compound  symmetry  system  method  remark  result
NiTi2S2Se2  Cm, No. 8  -1% strain applied along the [100] axis  PBEsol  -  longest distance from S to its first shell of neighbours 2.484 Å; mean transverse strain 0.258 %
LiCuZrS3  Cmcm  +0.75% biaxial strain in the (001) plane  PBE  -  longest distance from S to its first shell of neighbours 2.327 Å; strain normal to the (001) plane -0.202 %
emplectite (CuBiS2)  -  -  PBE  -  longest distance from S to its first shell of neighbours 2.604 Å
In4Ga4Se6TeS  Amm2, No. 38  +2% strain applied along the [010] axis  PBE  -  longest distance from S to its first shell of neighbours 2.330 Å; mean transverse strain -0.487 %
demicheleite-(Cl) (bismuth sulfide chloride)  Pnma, No. 62  -  PBE+D3(BJ)  -  longest distance from S to its first shell of neighbours 2.716 Å
K2Au4CdS4  Ibam, No. 72  +0.5% isotropic strain within the (010) plane  PBE  -  longest distance from S to its first shell of neighbours 2.328 Å
NbW3S8  Pmm2, No. 25  -  PBE+D3(BJ)  -  longest distance from S to its first shell of neighbours 2.450 Å
anhydrite (calcium sulphate)  Cmcm, No. 63  -  r²SCAN  -  longest distance from S to its first shell of neighbours 1.475 Å
Co2SSb2O  Pm, No. 6  -0.75% isotropic strain within the (010) plane  PBE  -  longest distance from S to its first shell of neighbours 2.475 Å; strain normal to the (010) plane 0.657 %
PtPdSe2S2  P-1, No. 2  -  rev-vdW-DF2  -  longest distance from S to its first shell of neighbours 2.368 Å
RbNa5S6  Amm2, No. 38  -1.5% isotropic strain within the (010) plane  LDA  -  longest distance from S to its first shell of neighbours 2.149 Å; strain normal to the (010) plane 1.261 %
Cu2GaAlS4  I-4, No. 82  (001) biaxial strain, ε_∥ = +2.25%, ε_⊥ = 0  PBE  doubtful  longest distance from S to its first shell of neighbours 2.369 Å
palladium disulfide (PdS2)  Pbca, No. 61  -  PBE+D3(BJ)  -  longest distance from S to its first shell of neighbours 2.346 Å
HfW3S4O4  Cmmm, No. 65  -0.75% isotropic strain within the (001) plane  PBE  -  longest distance from S to its first shell of neighbours 2.468 Å; strain normal to the (001) plane 0.658 %
V2SeS  Pmmn  +0.8% biaxial strain in the (010) plane  PBEsol  -  longest distance from S to its first shell of neighbours 2.320 Å; strain normal to the (010) plane -0.560 %
GeBi2S2Te2  Imm2, No. 44  -  PBE  -  longest distance from S to its first shell of neighbours 3.159 Å
Pb6SeS5  C2/m, No. 12  -1.5% isotropic strain within the (010) plane  PBE  -  longest distance from S to its first shell of neighbours 3.031 Å; strain normal to the (010) plane 1.145 %
Ga4S3Te3  Immm, No. 71  pressure: 2 GPa  r²SCAN  -  longest distance from S to its first shell of neighbours 2.814 Å; change in volume -3.456 %
CdAlS2Cl  P2/m  at 3 GPa  r²SCAN  -  longest distance from S to its first shell of neighbours 2.501 Å; change in volume -5.774 %
LiFeS2  C2/m, No. 12  +1.5% isotropic strain within the (001) plane  PBEsol  -  longest distance from S to its first shell of neighbours 2.555 Å; strain normal to the (001) plane -1.215 %
W3MoS8  Imm2  +1.6% biaxial strain in the (010) plane  PBE+D3(BJ)  -  longest distance from S to its first shell of neighbours 2.419 Å; strain normal to the (010) plane -0.518 %
In3TeSeS  Cm  +1% biaxial strain in the (100) plane  PBE+D3(BJ)  -  longest distance from S to its first shell of neighbours 2.591 Å; strain normal to the (100) plane -0.521 %
Sn4Se5S3  Cm  +3% uniaxial strain along [001]  PBE+D3(BJ)  -  longest distance from S to its first shell of neighbours 2.619 Å; mean transverse strain -0.276 %
manganese(II) sulfide (MnS)  Cmc2_1, No. 36  -0.75% strain applied along the [100] axis  PBEsol  -  longest distance from S to its first shell of neighbours 2.330 Å; mean transverse strain 0.258 %